First-principles data

[DFT-PBE] ZnTe (space group F-43m, #216): ν_VRH = 0.281, longitudinal wave velocity of the polycrystalline aggregate = 3.664 km/s, transverse wave speed cT in a polycrystalline solid = 2.022 km/s, θD from elastic constants = 217.1 K; vs experimental value: Poisson's ratio 0.31, longitudinal speed of sound 3.8 km/s (298 K), Debye temperature 223.2 K (0 K value from elastic constants)
[DFT (LDA)] zinc blende CdTe (space group F-43m, #216), on the lattice of HgTe: ν_VRH = 0.341, longitudinal wave velocity of the polycrystalline aggregate = 3.276 km/s, transverse wave speed cT in a polycrystalline solid = 1.611 km/s, θD from elastic constants = 167.3 K; vs experimental value: unstrained CdTe (F-43m): Debye temperature 158 K; unstrained CdTe (zincblende, F-43m): Poisson's ratio 0.41, longitudinal speed of sound 3.35 km/s, transverse speed of sound 1.7 km/s (300 K)